Calculations on the Hf_Si defect in β-Si3N4 (charge state 0, defect concentration 1×10²⁰ cm⁻³, orientational average) with r2SCAN + T-matrix and Boltzmann transport (remark: this method missed its lab check; this method makes the pure crystal's conductivity far too high) yield an added thermal resistivity at 300 K of 13 m K/kW.